Simulation summary

According to transition-state theory with Eckart tunneling on ωB97M-V//ωB97X-D3(BJ), the gas-phase abstraction Ir(MeCp)(chd) + H → Ir(cyclo[CH2CHCHCHCHCH])(MeCp) + H2 (chd: 1,3-cyclohexadiene) (remark: not checked against measurements) has a log10 of the reaction probability per collision (100 °C, high-pressure limit) of -4.7, a log10 of the reaction probability per collision (200 °C, high-pressure limit) of -4.3, a log10 of the reaction probability per collision (300 °C, high-pressure limit) of -3.9 and a log10 of the reaction probability per collision (400 °C, high-pressure limit) of -3.7.
According to RPBE//r2SCAN+rVV10, the etch step (*O)3Hf(OH) + HF(g) + H2O(g) → (*O)3HfF + H2O(g) + H2O(g) (HF replacing OH, with H2O as the proton's relay; Hf in place of the reacting Si atom) on α-cristobalite SiO2(101) with 4.9 single silanols per nm² (1.63 nm² cell) (remark: not checked against measurements; a lower adsorbed state, with the proton already passed, may exist) has a co-adsorption energy of both molecules before reaction (negative if bound) of -0.97 eV.
According to r2SCAN ΔSCF on r2SCAN+rVV10 geometries, a Ga atom (bonded to 3 C, and to O of the surface) of intact adsorbed GaMe3 on clean α-Al2O3(0001) surface (surface coverage 0.73 nm⁻²) (remark: not checked against measurements; at best metastable, as a reacted form is lower) has a core-level Ga 2p3/2 binding-energy shift (relative to Ga bonded to 3 C in gaseous GaMe3) of -0.46 eV, an initial-state part of the Ga 2p3/2 shift (relative to Ga bonded to 3 C in gaseous GaMe3) of 0.57 eV and a final-state (screening) part of the Ga 2p3/2 shift (relative to Ga bonded to 3 C in gaseous GaMe3) of -1.03 eV.
At the HSE level, substitutional vanadium (V_W) in free-standing ML 2H-WS2 at 4% tensile biaxial strain (remark: such sites, shapes and spins missed their lab check) shows a distance from the V atom to its nearest neighbour, S (charge -1) of 2.38 Å and a Bader charge of the V atom (charge -1) of 1.48 e.
According to r2SCAN+rVV10, a Pbcn-phase HfO2 supercell with 6.25 Y and 6.25 Sc substituents per 100 cation sites and 3.12 charge-compensating vacancies per 100 O sites (zero pressure, one Hf28Y2Sc2O62 SQS) has an effective coordination number of O of 2.9 and a mean bond length of O of 2.082 Å.
According to PBE0-D3(BJ)//ωB97X-D3(BJ), the gas-phase reaction MoOCl4 + Si(NH2)(OSiH3)3 → Mo(NHSi(OSiH3)3)(OH)Cl4 (second reactant: a molecular model of an amino group on oxide; surface modeled: silicon oxynitride) (remark: not checked against measurements) has a reaction enthalpy at 298 K of 47.5 kJ/mol.
According to HSE06 on r2SCAN geometries, an O atom (bonded to 2 Ga and 1 Zn; 2.65 Å from the defect) at an O vacancy holding one H (charge -1; as H on metal; the missing O was bonded to 2 Ga and 1 Zn; nearest metals In at 1.8 Å, Zn at 2.1 Å, Ga at 2.7 Å, In at 3.0 Å and Ga at 3.1 Å) in amorphous In-Ga-Zn oxide (In:Ga:Zn = 1:1:2) (remark: such values missed their lab check; a learned potential made the glass; it may ionize in a larger cell; metals trap two of the electrons, and in HSE06 such forms are almost never as stable as charge +1) has a quadrupole coupling C_Q of ¹⁷O of -3.87 MHz.
According to ωB97M-V//ωB97X-D3(BJ), the gas-phase dissociative ionization e⁻ + NbFCl3 → NbCl3 + F⁺ + 2 e⁻ (remark: not checked against measurements) has a thermochemical threshold energy at 0 K of 22.98 eV.
According to HSE06-D3(BJ)//r2SCAN+rVV10, the reaction O-H* + HfCp(NMe2)3 → O-Hf(NMe2)3* + CpH (HfCp(NMe2)3 = (cyclopentadienyl)tris(dimethylamido)hafnium) on amorphous HfO2 with 6.7 OH per nm² (1.19 nm² cell) (remark: not checked against measurements; one patch of a glass that a learned potential made; other bonds change too) has a reaction energy (from the separated reactants to the adsorbed products) of -0.93 eV, a reaction energy (from the separated reactants to the separated products) of -0.50 eV and a desorption energy of the gaseous product of 0.42 eV.
According to B3LYP-D4/C-PCM, the second transition state in the aqueous cleavage of the Si-N bond of Si(NH2)2-NH in the ring Si(NH2)2NH(SiH2NH)2 (a cluster model of silicon nitride) by F⁻ (3 further explicit waters, etchant at 1 mol/L, associative path; at this point: H transfer) has a Si-N distance (bond to the leaving group) of 1.759 Å and a magnitude of the imaginary frequency of 830 cm-1.
At the HSE06 on r2SCAN geometries level, a Zn atom (neighbours O at 1.92, 1.97, 2.01 and 2.45 Å; nearest metal Zn at 2.93 Å; 3.8 Å from the defect) at an O vacancy holding one H (charge 0; as H on metal; the missing O was bonded to 2 Ga and 1 Zn; nearest metals Zn at 1.8 Å, Ga at 1.8 Å, Ga at 2.4 Å, Ga at 3.0 Å and Ga at 3.3 Å) in amorphous gallium-zinc oxide (2:1 Ga:Zn) (remark: not checked against measurements; a learned potential made the glass; the isotropic part lacks core polarization; this form is never the stable one in HSE06) shows an isotropic ⁶⁷Zn hyperfine coupling of -12.5 MHz, a principal ⁶⁷Zn hyperfine value (smallest in size) of -11.9 MHz, a principal ⁶⁷Zn hyperfine value (middle in size) of -12.6 MHz and a principal ⁶⁷Zn hyperfine value (largest in size) of -12.9 MHz.
According to LDA, w-GaN with 8.33% As on the anion sublattice (fully relaxed Ga48N44As4 supercell, single-domain) (remark: not checked against measurements) has a piezoelectric constant e33 of 0.80 C/m², a piezoelectric constant e31 of -0.37 C/m², a piezoelectric constant e15 of -0.26 C/m² and a piezoelectric constant e31,f of a clamped film of -0.56 C/m².
According to r2SCAN+rVV10, the reaction N-H* + MoO2Cl2 → N-MoO2Cl* + HCl at a full inhibitor layer of acetic acid (bound by AcOH + NH2* → C2H3O2* + NH3; 4.3 per nm²) on a-Si3N4 with an areal density of 4.3 per nm² for NH2 and 4.3 per nm² for NH (A = 1.16 nm² per cell) (remark: one patch of a glass that a learned potential made; the slab has a lower form) has a reacting H-Cl distance at the transition state of 1.52 Å, a reacting Mo-N distance at the transition state of 2.00 Å, a reacting N-H distance at the transition state of 1.35 Å and a reacting Mo-Cl distance at the transition state of 2.97 Å.
According to HSE, polar orthorhombic ZrO2 (space group 29) with cation-site Tm at 18.8% and compensating O vacancies on 4.69% of the O sublattice (fully relaxed, one Zr26Tm6O61 special quasirandom structure (SQS), single-domain, x_1 along the long axis and x_3 along P, with P referenced to fluorite) (remark: not checked against measurements; the polar phase is strongly distorted) has a piezoelectric constant e31 of 0.22 C/m², a piezoelectric constant e32 of -0.71 C/m², a piezoelectric constant e15 of 0.15 C/m² and a piezoelectric constant e24 of 0.48 C/m².
At the rev-vdW-DF2 level, the surface dissociation step AlClF* + * → AlCl* + F* on Al/Ir-terminated IrAl(110) (remark: this method puts whole depositions too far uphill) shows a reaction energy (each species adsorbed separately) of 0.83 eV.
According to HSE, a vacancy on the Hf sublattice in HfSiO4 (hafnium orthosilicate) (space group I4_1/amd, #141) (lowest-energy configuration for each charge state) (remark: not checked against measurements) has a change in formation energy at a hydrostatic volume change of -1.5% (charge -2, Fermi level at the valence band top) of 138 meV, a change in formation energy at a hydrostatic volume change of +1.5% (charge -2, Fermi level at the valence band top) of -197 meV, a change in formation energy at -2% biaxial strain in the (001) plane (charge -2, Fermi level at the valence band top) of 11 meV, a change in formation energy at +2% biaxial strain in the (001) plane (charge -2, Fermi level at the valence band top) of -373 meV, a change in formation energy at -1% strain under uniaxial stress along [100] in the most favourable orientation (charge -2, Fermi level at the valence band top) of -37 meV and a change in formation energy at +1% strain under uniaxial stress along [100] in the most favourable orientation (charge -2, Fermi level at the valence band top) of -127 meV.
According to r2SCAN+rVV10, tricarbonyl(trimethylenemethane)ruthenium adsorbed on a full inhibitor layer of butanethiol (bound by BuSH + OH* → C4H9S* + H2O; 3.0 per nm²) on hydroxylated monoclinic ZrO2(-111) facet bearing 4.5 bridging OH groups per square nanometer (A = 1.33 nm² per cell) has a shortest distance from the molecule's O to the surface's Zr of 2.81 Å, a height of the precursor's Ru above the undisturbed layer's top heavy atom of -1.8 Å and a net Bader charge of the adsorbed molecule of -0.05 e.
At the r2SCAN with a full core hole level, the mean spectrum of 32 random O atoms in amorphous indium-zinc oxide (1:1 In:Zn) (1 eV-broadened spectrum of the pristine material, energy-calibrated to the exp. ZnO peak) (remark: not checked against measurements; a learned potential made the glass) shows a peak cross-section of the O K-edge absorption (1st of 2 peaks) of 0.89 Mb and a peak cross-section of the O K-edge absorption (2nd of 2 peaks) of 0.77 Mb.
According to HSE06 + one-dimensional multiphonon theory, a substitutional Ir impurity at the Ga site in InGaZnO4 (IGZO) (space group P2/m, #10) (cation-ordered structure, total magnetic moment 1 μB for q = +3 and 0 μB for q = +2) (remark: the repulsion is overstated; depends on where the coupling is taken; such values missed their lab check badly, and real capture can be far faster) has a direct multiphonon capture cross-section at 300 K (hole capture at charge +2) of 1.6e-24 cm², a direct multiphonon capture cross-section at 450 K (hole capture at charge +2) of 5e-23 cm² and a direct multiphonon capture coefficient at 300 K (hole capture at charge +2) of 1.3e-17 cm³/s.
According to a collision-limit estimate on CCSD(T)//PBE0-D3(BJ), the gas-phase reaction TiF4(thf) → TiF4 + THF (thf: tetrahydrofuran) (remark: not checked against measurements) has a log10 of an upper bound on the high-pressure rate constant in s⁻¹ (200 °C) of 9.2, a log10 of an upper bound on the high-pressure rate constant in s⁻¹ (300 °C) of 10.8 and a log10 of an upper bound on the high-pressure rate constant in s⁻¹ (400 °C) of 11.8.
At the ωB97X-D3(BJ) level, gaseous SnO⁻ (doublet, anion of: tin monoxide) shows a Sn-O distance of 1.868 Å.
At the ωB97M-V/C-PCM//B3LYP-D4 level, the aqueous cleavage of the Hf-O bond of Hf(OH)3-OTi(OH)3 (a cluster model of doped or mixed HfO2) by H2O2 (keeping its O-O bond) (3 extra explicit H2O, [etchant] = 1 M, incoming ligand coordinates to the metal first) (remark: this method missed its lab check; includes the metal's uptake of water; the metal may hold too few waters; forms with a further bridge, which can be much lower, were left out) shows a Gibbs energy of the reactant complex relative to the separated reactants (25 °C) of -87.7 kJ/mol, a Gibbs energy of the first transition state relative to the separated reactants (Hf-O forms and 2 H transfers, 25 °C) of -29.9 kJ/mol, a Gibbs energy of the first intermediate relative to the separated reactants (with the bond whole and a new group other than water on the metal, 25 °C) of -87.2 kJ/mol, a Gibbs energy of the second transition state relative to the separated reactants (Hf-O forms and 2 H transfers, 25 °C) of -25.6 kJ/mol, a Gibbs energy of the second intermediate relative to the separated reactants (with the bond whole and a new group other than water on the metal, 25 °C) of -52.0 kJ/mol and a Gibbs energy of the third transition state relative to the separated reactants (Hf-O breaks, 25 °C) of 9.7 kJ/mol.
According to PBE0-D3(BJ)//ωB97X-D3(BJ), gaseous InMe(SMe) (name: (methanethiolato)(methyl)indium) (remark: not checked against measurements) has a vertical ionization energy of 7.21 eV, an adiabatic ionization energy of 6.32 eV, a vertical electron affinity of 1.27 eV, an adiabatic electron affinity of 1.75 eV and an anion vertical detachment energy of 1.99 eV.
According to GGA-PBEsol, atomic fluorine adsorbed on the (100) surface of Cu (copper) (space group Fm-3m, #225) (unreconstructed vicinal (9 -1 1) surface, steps along [011], terrace width 11.4 Å, one F per 7.6 Å of step length, F at a mid-terrace site coordinated to 4 terrace Cu) has a height above the unrelaxed terrace of 1.20 Å and a shortest F-Cu distance of 2.18 Å.